Calculated properties

Formula  Symmetry  System  experiment  Functional  Remark  Result
Bi1 I1  P-1  bromine substitutional on iodine (site 4 of 4), 1-in-16 replacement  -  PBE+D3(BJ)  -  a-axis length 4.376 Å; length of lattice vector b 7.468 Å; c 19.89 Å; average distance from the dopant site to its 2 nearest neighbors 2.957 Å; ΔV/V (per-atom volumes) -0.704 %
ordered Ga$_{0.5}$Al$_{0.5}$N  Pmc2$_1$  -  -  GGA-PBE  -  a-axis length 3.173 Å; length of lattice vector b 5.487 Å; c 5.143 Å
Pd1 Pt1 Si2  Pmn2$_1$  antimony substitutional on silicon (site 2 of 2), 25% Sb doping  -  r²SCAN  -  a-axis length 3.672 Å; length of lattice vector b 5.760 Å; c 6.249 Å; average distance from the dopant site to its 8 nearest neighbors 2.819 Å; ΔV/V (per-atom volumes) 10.51 %
rutile-type VF$_2$  -  +0.5% biaxial strain in the (001) plane  unstrained VF2 (rutile, P42/mnm): a = 4.8, c = 3.24 Å (X-ray diffraction)  GGA-PBEsol  -  a-axis length 4.756 Å; c 3.230 Å
ordered Fe$_2$As$_{0.5}$P$_{0.5}$  P4mm  -  -  GGA-PBE  not the ground state  a-axis length 3.578 Å; c 5.719 Å
ordered In$_{0.2}$Ga$_{0.4}$Al$_{0.4}$N  Cm  carbon substitutional on nitrogen (site 5 of 5), 10% C doping  -  GGA-PBEsol  -  a-axis length 16.84 Å; length of lattice vector b 3.226 Å; c 4.543 Å; average distance from the dopant site to its 4 nearest neighbors 1.981 Å; ΔV/V (per-atom volumes) 1.477 %
cinnabar HgTe  P3$_1$21  -  HgTe (zincblende, F-43m): density 8.1 g/cm³ (300 K)  GGA-PBE  -  a-axis length 4.740 Å; c 10.41 Å; ρ 8.075 g/cm³; mean NN distance 2.744 Å; minimum atomic pair distance r$_{min}$ 2.744 Å
ferroelectric LiNbO$_3$  R3c  molybdenum substitutional on niobium, 1-in-8 replacement  -  GGA-PBEsol  -  a-axis length 5.129 Å; c 13.78 Å; average distance from the dopant site to its 6 nearest neighbors 1.955 Å; ΔV/V (per-atom volumes) -0.424 %